An Al atom (in C4H10AlO; bonded to O and C, and to 3 O of the surface) of the adsorbed product of the step O-H* + AlMe2(OiPr) → O-AlMe(OiPr)* + CH4 on hydroxylated α-Al2O3(0001) surface with 15.3 bridging OH groups per nm² (coverage 0.73 per nm²) was studied in HSE06 ΔSCF on r2SCAN+rVV10 geometries (remark: not checked against measurements; the product may have lower forms), where its Al 2p3/2 binding energy shift vs. gaseous dimethylaluminum isopropoxide (reference Al bonded to O and 2 C) equals -1.96 eV. A surface Al atom (bonded to 3 N, and to F of the adsorbate; 1.7 Å below the adsorbate-free surface's top heavy atom) beside reacted CF2 (split into C (on Al and N) and 2 × F (on Al)) on partially F-terminated AlN(0001) (three F to every four top Al atoms) (coverage 1.00 per nm²) was studied in HSE06 ΔSCF on r2SCAN+rVV10 geometries (remark: its lab check passed, but had no case like this; the slab has an unscreened polarization field; the slab's own field lowers the top's lines by roughly 0.55 eV against the substrate's; other products may be lower), where its Al 2p3/2 CLS relative to the substrate component equals -0.06 eV.